Calculated properties

Within MACE-MPA-0 (machine-learned potential), titanium orthosilicate (space group P2, #3) ((100) in-plane biaxial strain of -1.5%) is found to have an E(ε) − E(0) of 1.160 meV atom⁻¹ and an average in-plane stress (tensile positive) of -0.788 GPa.
Ti5NbC3N3 (space group Cm, #8) (ε_[100] = -1.6%, uniaxial) was studied in GFN1-xTB (tight binding), where its E(ε) − E(0) equals 2.365 meV atom⁻¹ and its uniaxial stress (tension positive) equals -5.358 GPa.
Within PET-OMAD-S (machine-learned potential), ordered Ge0.75Si0.25 (space group P3m1, #156) (ε_[11-20] = +3.6%, uniaxial) is found to have an E(ε) − E(0) of 9.139 meV atom⁻¹ and a uniaxial stress (tension positive) of 3.574 GPa.
A two-dimensional structure of molybdenum diselenide (in-plane εxx = εyy = -1%) was studied in LAK, where its E(ε) − E(0) equals 3.051 meV atom⁻¹ and its avg. in-plane σ2D (tension > 0) equals -1.422 N/m.
L21 TiFe2Sn ((001) in-plane biaxial strain of +1%) was studied in CHGNet 0.3.0 (machine-learned potential), where its E(ε) − E(0) equals 0.590 meV atom⁻¹ and its average in-plane stress (tensile positive) equals 0.780 GPa.
Within PET-OMat-S (machine-learned potential), Si2As2O (space group Cmc21, #36) ((100) in-plane biaxial strain of -0.75%) is found to have an E(ε) − E(0) of 0.300 meV atom⁻¹ and an average in-plane stress (tensile positive) of -0.290 GPa.
Within Stillinger-Weber (force field), ordered Cd0.75Zn0.25Se (space group P3m1, #156) (ε_[11-20] = +3%, uniaxial) is found to have an E(ε) − E(0) of 6.103 meV atom⁻¹ and a uniaxial stress (tension positive) of 2.453 GPa.
Within SevenNet-l3i5 (machine-learned potential), AuCuSn8 (space group C222, #21) ((100) in-plane biaxial strain of -2.4%) is found to have an E(ε) − E(0) of 4.784 meV atom⁻¹ and an average in-plane stress (tensile positive) of -1.270 GPa.
Within GGA-PBE, α-ferric oxide (space group R-3c, #167) ((0001) plane strained biaxially by +4.5%, remaining dimensions unchanged) is found to have an E(ε) − E(0) of 43.87 meV atom⁻¹ and an average in-plane stress (tensile positive) of 14.39 GPa.
rutile titanium dioxide ((001) in-plane biaxial strain of -1%) was studied in Buckingham (force field), where its E(ε) − E(0) equals 2.935 meV atom⁻¹ and its average in-plane stress (tensile positive) equals -4.712 GPa.
Within MACE-MPA-0 (machine-learned potential), In2GeSiO7 (space group Cm, #8) ((100) in-plane biaxial strain of -1.5%) is found to have an E(ε) − E(0) of 3.528 meV atom⁻¹ and an average in-plane stress (tensile positive) of -2.928 GPa.
Within EAM (force field), Cu2Al3 (space group P-3m1, #164) ((0001) in-plane biaxial strain of +1.6%) is found to have an E(ε) − E(0) of 3.233 meV atom⁻¹ and an average in-plane stress (tensile positive) of 1.993 GPa.